LDA gives monoclinic Ti$_3$NbCo$_4$Ni$_2$Al$_2$ (space group Cm) (remark: doubtful: it includes the strain energy of another functional's geometry) a formation energy referenced to the Cmmm phases of Ti$_2$Co$_2$NiAl and Nb$_2$Co$_2$NiAl of 18.60 meV/atom.